Simulation summary

With harmonic transition-state theory on rev-vdW-DF2, we obtain for the reaction Ru(Me-amd)(CO)2* → Ru(Me-amd)(CO)* + CO* on Ru(10-11) (Me-amd: N,N'-dimethylacetamidinate) (remark: this method missed its lab check on barriers; close to its periodic image, so may depend on the cell's size) a log10 of the reverse rate coefficient in s⁻¹ per surface site at 300 °C, for unit coverages of the reacting species of 7.8.
Calculations on the band of the antisymmetric deformation of CH3 bonded to N (4 modes per cell) at the reacting site after the step Ge-H* + SiMe3(NMe2) → Ge-NMe2* + SiHMe3 on H-terminated Ge(100)-(2×1) (one H per dimer atom) (cell covering 1.3 square nanometres) with GGA-PBEsol (remark: not checked against measurements; the product may have lower forms) yield an integrated IR absorption intensity per cell, polarised along the surface normal of 6.4 km/mol.
With harmonic transition-state theory on rev-vdW-DF2, we obtain for the surface reaction Ti(CH3)* → Ti(CH2)* + H* on the Al-terminated γ-TiAl(110) surface (remark: this method missed its lab check on barriers; the barrier may be too low, as DFT didn't follow the whole path) a log₁₀ of the forward rate constant k_f (s⁻¹) at 200 °C of 5.6, a log₁₀ of the forward rate constant k_f (s⁻¹) at 300 °C of 6.8, a log₁₀ of the forward rate constant k_f (s⁻¹) at 400 °C of 7.7 and a log10 of the reverse rate coefficient in s⁻¹ per surface site at 300 °C, for unit coverages of the reacting species of 4.1.
With r²SCAN, we obtain for Sr on the Al site (SrAl) in AlN (lowest-energy configuration for each charge state) (remark: not checked against measurements) a relaxation volume in charge state 0 of 16.2 Å³, a dE_f/dε for biaxial strain in the (001) plane, tension positive, q = 0 of -349 meV/%, a minimum ∂E_form/∂ε over orientations, uniaxial tension along [100] with lateral relaxation, charge state 0 of -132 meV/% and a highest slope of formation energy vs. tensile strain among defect orientations, uniaxial stress along [100], charge 0 of -109 meV/%.
With r2SCAN+rVV10//rev-vdW-DF2, we obtain for an AlRu(100) slab in Pm-3m (outer planes as cut: Ru/Al/Ru/Al at depths of 0.0/1.5/3.0/4.5 Å) (remark: not checked against measurements) a work function of 4.3 eV.
Calculations on the reaction SiH2* → SiH* + H* (decomposition of an adsorbed fragment; the group's H moves to a surface Si atom that is bonded to its site) bridging neighbouring atoms of two dimers in one row (Si and Si) on otherwise clean Si(001)-2×1 under −3.0% in-plane strain (cell cross-section 2.22 nm² parallel to the surface) with HSE06-D3(BJ)//r2SCAN+rVV10 (remark: r2SCAN+rVV10 missed its lab check on barriers; a spin crossing wasn't calculated; a state with two lone dangling bonds may have a lower, spin-polarized form; its electronic state is in doubt) yield an activation energy of the reverse reaction of 0.94 eV.
With rev-vdW-DF2, we obtain for SiBrCl(ads) on Mo3Si(110) with Si termination a net atoms-in-molecules (AIM) charge of the adsorbate of -0.27 e, an adsorbate-induced work function change, one adsorbate per 1.35 nm² of 0.20 eV and a maximum harmonic vibrational wavenumber of the adsorbate of 528 cm^-1.
With r2SCAN+rVV10, we obtain for HfI4/Cu2O(111), clean surface (0.81 intact molecules per nm²) (remark: partly dissociated, with a bond stretched by over 18%; the surface is metastable, as it has a lower form; at best metastable, as a reacted form is lower in r2SCAN+rVV10; a bond of the surface opens) a shortest I(adsorbate)-Cu(surface) bond length of 2.43 angstrom, a shortest Hf(adsorbate)-O(surface) bond length of 1.94 angstrom and a largest change in Hf–I bond distance upon adsorption of 0.618 angstrom.
With HSE06 on r2SCAN geometries, we obtain for an O atom (bonded to 2 Ga and 1 Zn; 1.81 Å from the defect) at interstitial H (charge +1; as a hydroxyl; nearest metals Zn at 2.4 Å, Ga at 2.5 Å, Ga at 2.6 Å, In at 2.8 Å and In at 3.0 Å) in low-density amorphous InGaZnO4 (4.75 g/cm³) (remark: such values missed their lab check; a learned potential made the glass; includes a lasting rearrangement of the glass) a ¹⁷O C_Q of 4.76 MHz.
Calculations on anion dissociation (MoCl2⁻ → MoCl⁻ + Cl, gas phase) with ωB97M-V//ωB97X-D3(BJ) (remark: not checked against measurements; a ground state's spin is unsure) yield a dissociation energy D_0 of 5.17 eV.
With HSE06 (partly with r2SCAN force constants) + T-matrix and Boltzmann transport, we obtain for a Mg interstitial (Mg(i)) in 4H-SiC (4H polytype, +2 charge state, defect concentration 1×10²⁰ cm⁻³, free-carrier scattering neglected) (remark: the same calculation in r2SCAN missed its lab check on dopants that give free carriers; the defect's scattering is probably a little low; from a small supercell, whose images affect the defect strongly) a lattice thermal conductivity perpendicular to the c axis at 300 K of 307 W/(m K) and a c-axis lattice thermal conductivity κ_L at 300 K of 265 W/(m K).
Calculations on interstitial Mo in YAG (Y3Al5O12) in Ia-3d with HSE (remark: a lower state may be missing; less sure for a partly filled d or f shell; the host's gap may be too narrow; this method missed its lab check) yield a (5+/4+) defect level above the top of the valence band of 1.37 eV, a (5+/4+) defect level below the bottom of the conduction band of 4.92 eV, a (4+/3+) defect level above the top of the valence band of 2.64 eV, a (4+/3+) defect level below the bottom of the conduction band of 3.66 eV, a (3+/2+) defect level above the top of the valence band of 3.93 eV and a (3+/2+) defect level below the bottom of the conduction band of 2.36 eV.
Calculations on AlYSi in Cmcm (structure optimized with r2SCAN, axes chosen so that b > c > a) with GGA-PBEsol yield a ⟨v_F⟩ of 6.81 ×10⁵ m/s.
With CCSD(T)//ωB97X-D3(BJ), we obtain for the gas-phase EI fragmentation pathway WCl3(OH) + e⁻ → WCl2(OH) + Cl⁺ + 2e⁻ (remark: not checked against measurements) a thermochemical threshold at 0 K of 16.58 eV.
Calculations on a surface Cu atom (bonded to 9 Cu, and to Br of the adsorbate; level with the adsorbate-free surface's top heavy atom; one of 10 alike) beside reacted SnBr4 (split into Br2Sn (on Cu) and 2 × Br (on Cu)) on pristine copper (111) substrate (surface concentration Γ = 1.14 nm⁻²) with r2SCAN ΔSCF on r2SCAN+rVV10 geometries (remark: its lab check passed, but had no case like this; other products may be lower) yield a Cu 2p3/2 BE (vs. E_F, one-point calibration to experiment) of 932.66 eV, a Cu 2p3/2 chemical shift referenced to the substrate's own Cu 2p3/2 line of -0.14 eV, a Cu 2p3/2 initial-state shift vs. the substrate line of -0.33 eV and a ΔBE_final(Cu 2p3/2) vs. substrate peak of 0.19 eV.
Calculations on Ga2InAu2 in P6_3/mmc (r2SCAN-relaxed structure) with r2SCAN + SOC + Boltzmann transport with a constant mean free path (remark: not checked against measurements) yield a transverse Lorentz-force magnetoresistance Δρ/ρ (mean over three axes, B × MFP = 100 T nm) of 2.4 %, a transverse Lorentz-force magnetoresistance Δρ/ρ (mean over three axes, B × MFP = 1000 T nm) of 64 %, an orbital contribution to the longitudinal magnetoresistance at Bλ = 100 T nm, averaged over x, y and z of 0.49 % and an orbital contribution to the longitudinal magnetoresistance at Bλ = 1000 T nm, averaged over x, y and z of 9.8 %.